Formula, Symmetry, Case, Functional, Remark, CBM effective mass [m₀]
Sb3O4I, No. 123, -, OFR2, -, 0.21
ordered Mg0.4Cd0.2Zn0.4O, No. 44, -, r2SCAN, -, 0.28
CdHg2Zn3Te6, No. 25, -, PBEsol+D3(BJ), doubtful: the gap is so narrow that the bands may be inverted, 0.03
InGeSbS, No. 156, -, mBEEF, -, 0.16
LiRbHgTe, No. 216, -, WC, -, 0.34
CaNbNO2, No. 99, -, LDA, doubtful, 0.62
ScCuSSe, P3m1, -, PBEsol, -, 0.80
ordered Zn0.5Hg0.5S0.5Se0.5, No. 9, -, r2SCAN+D3(BJ), -, 0.08
Cu2AlGaSe2Te2, C2, -, SCAN+rVV10, -, 0.10
InGaSSe, Cm, -, rVV10, -, 0.09
Zn4Mg2Se4TeS, No. 8, -, HSE06, -, 0.17
Ag2Mg2In2TeSe5, P1, -, HSE06, -, 0.15
KLu2NbO6, R3, -, HSE06, doubtful, 3.53
NaRhSe2, No. 160, -, PBEsol, -, 0.24
CuScAl4O8, No. 160, -, PBEsol, -, 0.46
ordered Mg0.4Hg0.4Zn0.2Se, No. 160, -, BLYP+D3, -, 0.06
Cd5HgS2Te4, P3m1, -, HSE06, -, 0.10
Na2CaZnF6, No. 225, -, PBEsol+D3, -, 0.56
ordered MgS0.2Se0.8, No. 71, -, r2SCAN, doubtful, 0.31
ordered Ba0.5Sr0.5O2, No. 47, 1 + 1 superlattice, mBEEF, doubtful, 0.77
BaRa2PbF8, No. 123, -, WC, -, 1.09
AgCuMgSiSe4, I-4, -, HSE06, -, 0.17
lithium orthoantimonate, No. 218, -, PBEsol, -, 0.50
ordered Sr0.5Ca0.5S, No. 166, -, TASK, -, 0.43
SrZnNBr, No. 166, -, r2SCAN, -, 0.20
RbCd2BO3BrCl, No. 146, -, HSE06, -, 0.49
CaSnSeTe, Pmm2, -, LAK, -, 0.24
ordered Ba0.5Sr0.5ZrO3, No. 44, -, HLE16, -, 0.79
Cd4S2SeTe, I-4, -, optB88-vdW, -, 0.06
ordered Li2S0.5Se0.5, No. 166, -, PBEsol, -, 0.38
YGa3Al2N6, P-4m2, -, HLE16, -, 0.34
ordered FrCs1.5Na0.5H3, No. 8, -, r2SCAN, -, 0.45